Calculated properties

[PET-MAD-S 1.6 (machine-learned potential)] TaNb2N3 (R32), (10-10) surface, 8.8 Å film: surface energy = 3.36 J/m²
[DFT-PBE] ordered PbS0.5Se0.5 (#166), (11-20) surface, d_slab = 6.5 Å: surface energy = 0.52 J/m²
[DFT-PBEsol] ordered PbS0.2Se0.8 (#139), (1 1 0) surface, d_slab = 12.1 Å (remark: doubtful): surface energy = 0.18 J/m²
[SevenNet-l3i5 (machine-learned potential)] ReCoB (Pnma), (100) surface, 5.6 Å film: surface energy = 3.25 J/m²
[SCAN] SnSiO4 (P-421m), (001) surface, 11.9 Å film (remark: doubtful: it includes the strain energy of another functional's geometry): surface energy = 2.92 J/m²
[DFT (LDA)] InAlS3 (P63/mmc), (10-10) surface, 6.8 Å film: surface energy = 0.36 J/m²
[DFT-PBEsol] C1 Ge1 Si2 (#156), (11-20) surface, d_slab = 8.5 Å: surface energy = 0.38 J/m²
[PBEsol+D3(BJ)] Hg1 Mg2 Te5 Zn2 (#160), (11-20) surface, d_slab = 6.8 Å: surface energy = 0.59 J/m²
[MACE-MPA-0 (machine-learned potential)] Ge2 Hf1 Si2 Ti1 (#5), (1 0 0) surface, d_slab = 8.7 Å: surface energy = 1.44 J/m²
[DFT-r2SCAN] Ta1 W2 (#164), (10-10) surface, d_slab = 3.9 Å (remark: doubtful: it includes the strain energy of another functional's geometry): surface energy = 3.45 J/m²
[DFT (LDA)] Al2 Co1 Ru1 (#123), (1 1 0) surface, d_slab = 4.1 Å (remark: doubtful: it includes the strain energy of another functional's geometry): surface energy = 2.78 J/m²
[PET-OMat-S (machine-learned potential)] 211 MAX phase vanadium aluminum carbide, (10-10) surface, d_slab = 10.1 Å: surface energy = 2.94 J/m²
[DFT-PBEsol] Fe4 Ni1 (#12), (1 0 0) surface, d_slab = 5.7 Å: surface energy = 3.23 J/m²
[SCAN] As1 Ga1 In4 P4 (#8), (0 1 0) surface, d_slab = 4.1 Å (remark: doubtful: it includes the strain energy of another functional's geometry): surface energy = 0.57 J/m²
[r2SCAN+D3(BJ)] Hf4N3 (I4/mmm), (100) surface, 11.2 Å film: surface energy = 2.01 J/m²
[PET-OMat-S (machine-learned potential)] ordered ZnS0.8Te0.2 (#119), (1 0 0) surface, d_slab = 3.9 Å (remark: doubtful: the cells may differ in a second way, such as a distortion that only some of them made, so their differences needn't come from the stated change): surface energy = 0.25 J/m²
[DFT (LDA)] platinum (Pt), (1 1 0) surface, d_slab = 8.4 Å (remark: doubtful: it includes the strain energy of another functional's geometry): surface energy = 2.56 J/m² [expt.: Pt (Fm-3m): mean surface energy = 2.28 J/m² (solid at melting point)]
[DFT-PBEsol] B2 SrCd, (1 1 0) surface, d_slab = 14.0 Å: surface energy = 0.59 J/m²
[PBE+D3(BJ)] orthorhombic zinc silicon nitride (#33), (0 1 0) surface, d_slab = 12.6 Å (remark: doubtful: it includes the strain energy of another functional's geometry): surface energy = 2.55 J/m²
[DFT-PBEsol] Ge1 Se1 Sn2 Te2 (#156), (11-20) surface, d_slab = 4.3 Å (remark: doubtful: it includes the strain energy of another functional's geometry): surface energy = 0.27 J/m²
[EAM (force field)] B2 MgAg (#221), (1 1 0) surface, d_slab = 11.6 Å: surface energy = 0.63 J/m²
[DFT-PBEsol] Al3 Pt2 (#164), (10-10) surface, d_slab = 3.6 Å: surface energy = 2.13 J/m²
[DFT-PBEsol] Sn2SbBr (P-6m2), (11-20) surface, 4.3 Å film: surface energy = 0.31 J/m²
[DFT-PBEsol] Ag1 Al4 (#12), (1 0 0) surface, d_slab = 12.3 Å: surface energy = 1.07 J/m²
[DFT-PBEsol] Bi1 Cu1 O1 Te1 (#129), (1 0 0) surface, d_slab = 4.0 Å: surface energy = 0.38 J/m²
[DFT (LDA)] C16 Al2Cu, (1 0 1) surface, d_slab = 3.8 Å (remark: doubtful: it includes the strain energy of another functional's geometry): surface energy = 1.37 J/m²
[DFT-PBEsol] HfZrO4 (P21/m), (010) surface, 7.2 Å film (remark: doubtful: it includes the strain energy of another functional's geometry): surface energy = 1.09 J/m²
[PET-OMat-S (machine-learned potential)] Ti2NbN3 (I4/mmm), (001) surface, 12.9 Å film: surface energy = 1.16 J/m²
[DFT-PBEsol] Al1 Ga1 In1 N3 (#4), (1 0 0) surface, d_slab = 9.8 Å: surface energy = 1.94 J/m²
[PET-OMat-S (machine-learned potential)] HfWN2O2 (Pc), (010) surface, 5.0 Å film: surface energy = 0.51 J/m²
[MACE-MPA-0 (machine-learned potential)] Cr2 Si6 W1 (#21), (0 0 1) surface, d_slab = 19.2 Å: surface energy = 1.75 J/m²
[PET-OMat-S (machine-learned potential)] WAl5 (P6322), (10-10) surface, 8.4 Å film: surface energy = 1.99 J/m²